Simulation summary

[DFT (r2SCAN)] amorphous mixed oxide of indium, gallium and zinc in the atomic proportions 1:3:6, Zn atom (neighbours O at 1.86, 1.87 and 1.92 Å; nearest metal Zn at 2.96 Å; 2.77 Å from the defect) at interstitial H (charge +1; as a hydroxyl; nearest metals Zn at 2.4 Å, Ga at 2.5 Å, Zn at 2.6 Å, Zn at 2.8 Å and Zn at 2.9 Å) (remark: not checked against measurements; a learned potential made the glass; without the cell's charged background, about 0.2 eV higher per unit of positive charge; with the core hole its sign may differ): Zn 1s binding energy shift in the initial-state approximation, relative to the Zn mean in the pristine film = 0.61 eV, Zn 1s binding energy shift in the initial-state approximation, relative to the same atom without the defect = 0.36 eV
[DFT (r2SCAN)] a-InGaZnO4 at a low density of 5.24 g/cm³, Zn atom (bonded to 4 O; 3.14 Å from the defect) at an O vacancy holding one H (charge -1; as H on metal; the missing O was bonded to 2 In and 2 Zn; nearest metals In at 1.7 Å, Zn at 1.8 Å, In at 2.1 Å, Zn at 2.3 Å and Ga at 3.4 Å) (remark: not checked against measurements; a learned potential made the glass; it may ionize in a larger cell; metals trap two of the electrons, and in HSE06 such forms are almost never as stable as charge +1; without the cell's charged background, about 0.2 eV higher per unit of positive charge; with the core hole its sign may differ): Zn 1s binding energy shift in the initial-state approximation, relative to the Zn mean in the pristine film = -0.27 eV, Zn 1s binding energy shift in the initial-state approximation, relative to the same atom without the defect = -0.20 eV
[DFT (r2SCAN)] amorphous mixed oxide of indium, gallium and zinc in the atomic proportions 4:2:3, Zn atom (bonded to 4 O; 2.51 Å from the defect) at interstitial H (charge +1; as a hydroxyl; nearest metals Zn at 2.5 Å, Zn at 2.7 Å, Zn at 2.8 Å, In at 2.9 Å and Ga at 3.6 Å) (remark: not checked against measurements; a learned potential made the glass; without the cell's charged background, about 0.2 eV higher per unit of positive charge; with the core hole its sign may differ): Zn 1s binding energy shift in the initial-state approximation, relative to the Zn mean in the pristine film = 0.02 eV, Zn 1s binding energy shift in the initial-state approximation, relative to the same atom without the defect = 0.15 eV
[DFT (r2SCAN)] amorphous mixed oxide of indium, gallium and zinc in the atomic proportions 2:1:1, Zn atom (bonded to 4 O; 2.69 Å from the defect) at an O vacancy (charge 0; the missing O was bonded to 2 In and 2 Zn; nearest metals In at 1.3 Å, In at 1.8 Å, Zn at 2.3 Å, Zn at 2.7 Å and Ga at 3.5 Å) (remark: not checked against measurements; a learned potential made the glass; includes a lasting rearrangement of the glass; with the core hole its sign may differ): Zn 1s binding energy shift in the initial-state approximation, relative to the Zn mean in the pristine film = 0.60 eV, Zn 1s binding energy shift in the initial-state approximation, relative to the same atom without the defect = 0.08 eV
[DFT (r2SCAN)] amorphous In-Zn-O with In:Zn = 1:5, Zn atom (neighbours O at 1.96, 2.02 and 2.03 Å; H at 1.66 Å; nearest metal Zn at 2.83 Å; 1.66 Å from the defect) at an O vacancy holding one H (charge +1; as H on metal; the missing O was bonded to 4 Zn; nearest metals Zn at 2.0 Å, Zn at 2.1 Å, Zn at 2.2 Å, Zn at 2.6 Å and Zn at 3.6 Å) (remark: not checked against measurements; a learned potential made the glass; includes a lasting rearrangement of the glass; without the cell's charged background, about 0.2 eV higher per unit of positive charge; with the core hole its sign may differ): Zn 1s binding energy shift in the initial-state approximation, relative to the Zn mean in the pristine film = 0.56 eV, Zn 1s binding energy shift in the initial-state approximation, relative to the same atom without the defect = 0.49 eV
[DFT (r2SCAN)] amorphous In-Zn-O with In:Zn = 1:3, Zn atom (bonded to 4 O; 2.99 Å from the defect) at an O vacancy (charge 0; the missing O was bonded to 2 In and 2 Zn; nearest metals Zn at 1.5 Å, In at 1.9 Å, In at 2.4 Å, Zn at 2.6 Å and Zn at 3.0 Å) (remark: not checked against measurements; a learned potential made the glass; it may ionize in a larger cell; includes a lasting rearrangement of the glass; with the core hole its sign may differ): Zn 1s binding energy shift in the initial-state approximation, relative to the Zn mean in the pristine film = 0.69 eV, Zn 1s binding energy shift in the initial-state approximation, relative to the same atom without the defect = 0.00 eV
[DFT (r2SCAN)] amorphous In-Ga-Zn oxide (In:Ga:Zn = 2:2:1), Zn atom (neighbours O at 1.90, 1.94, 1.97 and 2.01 Å; nearest metal Ga at 2.67 Å; 2.49 Å from the defect) at interstitial H (charge +1; as a hydroxyl; nearest metals Zn at 2.3 Å, Zn at 2.5 Å, In at 2.7 Å, Ga at 2.9 Å and Ga at 3.0 Å) (remark: not checked against measurements; a learned potential made the glass; includes a lasting rearrangement of the glass; without the cell's charged background, about 0.2 eV higher per unit of positive charge; with the core hole its sign may differ): Zn 1s binding energy shift in the initial-state approximation, relative to the Zn mean in the pristine film = 0.45 eV, Zn 1s binding energy shift in the initial-state approximation, relative to the same atom without the defect = 0.45 eV
[DFT (r2SCAN)] amorphous mixed oxide of indium, gallium and zinc in the atomic proportions 1:1:2, Zn atom (bonded to 4 O; 2.64 Å from the defect) at interstitial H (charge -1; as a hydroxyl; nearest metals Zn at 2.5 Å, In at 2.6 Å, Zn at 2.6 Å, Zn at 2.9 Å and Zn at 3.0 Å) (remark: not checked against measurements; a learned potential made the glass; it may ionize in a larger cell; metals trap two of the electrons, and in HSE06 such forms are almost never as stable as charge +1; includes a lasting rearrangement of the glass; without the cell's charged background, about 0.2 eV higher per unit of positive charge; with the core hole its sign may differ): Zn 1s binding energy shift in the initial-state approximation, relative to the Zn mean in the pristine film = 0.14 eV, Zn 1s binding energy shift in the initial-state approximation, relative to the same atom without the defect = 0.23 eV
[DFT (r2SCAN)] amorphous mixed oxide of indium, gallium and zinc in the atomic proportions 2:1:3, Zn atom (bonded to 4 O; 3.48 Å from the defect) (the higher in shift of 2 such) at an O vacancy (charge 0; the missing O was bonded to 2 In and 1 Zn; nearest metals Zn at 1.7 Å, In at 1.9 Å, In at 2.1 Å, In at 3.3 Å and Zn at 3.5 Å) (remark: not checked against measurements; a learned potential made the glass; it may ionize in a larger cell; with the core hole its sign may differ): Zn 1s binding energy shift in the initial-state approximation, relative to the Zn mean in the pristine film = 0.31 eV, Zn 1s binding energy shift in the initial-state approximation, relative to the same atom without the defect = 0.05 eV
[DFT (r2SCAN)] amorphous In-Ga-Zn oxide (In:Ga:Zn = 2:1:2), Zn atom (bonded to 4 O; 3.47 Å from the defect) at an O vacancy holding two H (charge 0; as two H on metals; the missing O was bonded to 2 In and 2 Zn; nearest metals In at 2.2 Å, In at 2.2 Å, Zn at 2.6 Å, Zn at 3.1 Å and In at 3.7 Å) (remark: not checked against measurements; a learned potential made the glass; with the core hole its sign may differ): Zn 1s binding energy shift in the initial-state approximation, relative to the Zn mean in the pristine film = -0.60 eV, Zn 1s binding energy shift in the initial-state approximation, relative to the same atom without the defect = -0.04 eV
[DFT (r2SCAN)] amorphous Ga-Zn-O with Ga:Zn = 1:5, Zn atom (bonded to 3 O; to 4 O without the defect; 2.63 Å from the defect) at an O vacancy holding one H (charge +1; as H on metal; the missing O was bonded to 1 Ga and 2 Zn; nearest metals Ga at 1.9 Å, Zn at 2.0 Å, Zn at 2.6 Å, Zn at 2.8 Å and Zn at 2.9 Å) (remark: not checked against measurements; a learned potential made the glass; includes a lasting rearrangement of the glass; without the cell's charged background, about 0.2 eV higher per unit of positive charge; with the core hole its sign may differ): Zn 1s binding energy shift in the initial-state approximation, relative to the Zn mean in the pristine film = 0.74 eV, Zn 1s binding energy shift in the initial-state approximation, relative to the same atom without the defect = 1.13 eV
[DFT (r2SCAN)] amorphous In-Zn oxide (In:Zn = 2:1), Zn atom (bonded to 5 O; to 4 O without the defect; 2.86 Å from the defect) at interstitial H (charge -1; as a hydroxyl; nearest metals Zn at 2.6 Å, In at 2.7 Å, In at 2.8 Å, Zn at 2.9 Å and In at 3.1 Å) (remark: not checked against measurements; a learned potential made the glass; it may ionize in a larger cell; metals trap two of the electrons, and in HSE06 such forms are almost never as stable as charge +1; without the cell's charged background, about 0.2 eV higher per unit of positive charge; with the core hole its sign may differ): Zn 1s binding energy shift in the initial-state approximation, relative to the Zn mean in the pristine film = 0.06 eV, Zn 1s binding energy shift in the initial-state approximation, relative to the same atom without the defect = -0.27 eV
[DFT (r2SCAN)] amorphous mixed oxide of indium, gallium and zinc in the atomic proportions 1:2:1, Zn atom (with a share of the trapped electrons; neighbours O at 1.97, 2.02 and 2.22 Å; nearest metal Ga at 2.44 Å; 2.02 Å from the defect) at an O vacancy holding one H (charge -1; as H on metal; the missing O was bonded to 3 Ga; nearest metals Ga at 1.4 Å, Zn at 2.0 Å, Ga at 2.3 Å, Zn at 3.0 Å and Ga at 3.2 Å) (remark: not checked against measurements; a learned potential made the glass; metals trap two of the electrons, and in HSE06 such forms are almost never as stable as charge +1; without the cell's charged background, about 0.2 eV higher per unit of positive charge; with the core hole its sign may differ): Zn 1s binding energy shift in the initial-state approximation, relative to the Zn mean in the pristine film = 0.74 eV, Zn 1s binding energy shift in the initial-state approximation, relative to the same atom without the defect = 0.82 eV
[DFT (r2SCAN)] amorphous mixed oxide of indium, gallium and zinc in the atomic proportions 5:1:3, Zn atom (bonded to 4 O; 3.74 Å from the defect) at interstitial H (charge +1; as a hydroxyl; nearest metals Zn at 2.3 Å, In at 2.6 Å, In at 2.7 Å, In at 2.8 Å and In at 2.9 Å) (remark: not checked against measurements; a learned potential made the glass; without the cell's charged background, about 0.2 eV higher per unit of positive charge; with the core hole its sign may differ): Zn 1s binding energy shift in the initial-state approximation, relative to the Zn mean in the pristine film = 0.06 eV, Zn 1s binding energy shift in the initial-state approximation, relative to the same atom without the defect = -0.09 eV
[DFT (r2SCAN)] amorphous mixed oxide of indium, gallium and zinc in the atomic proportions 1:1:4, Zn atom (bonded to 3 O; to 4 O without the defect; 1.73 Å from the defect) at an O vacancy (charge 0; the missing O was bonded to 1 Ga and 2 Zn; nearest metals Ga at 1.5 Å, Zn at 1.7 Å, Zn at 1.7 Å, Zn at 3.4 Å and Zn at 3.4 Å) (remark: not checked against measurements; a learned potential made the glass; with the core hole its sign may differ): Zn 1s binding energy shift in the initial-state approximation, relative to the Zn mean in the pristine film = 0.89 eV, Zn 1s binding energy shift in the initial-state approximation, relative to the same atom without the defect = 1.08 eV
[DFT (r2SCAN)] amorphous mixed oxide of indium, gallium and zinc in the atomic proportions 3:1:1, Zn atom (bonded to 4 O; to 5 O without the defect; 2.43 Å from the defect) at an O vacancy holding one H (charge +1; as H on metal; the missing O was bonded to 1 In and 3 Zn; nearest metals Zn at 2.0 Å, Zn at 2.1 Å, Zn at 2.4 Å, In at 2.5 Å and In at 3.0 Å) (remark: not checked against measurements; a learned potential made the glass; without the cell's charged background, about 0.2 eV higher per unit of positive charge; with the core hole its sign may differ): Zn 1s binding energy shift in the initial-state approximation, relative to the Zn mean in the pristine film = 0.11 eV, Zn 1s binding energy shift in the initial-state approximation, relative to the same atom without the defect = 0.31 eV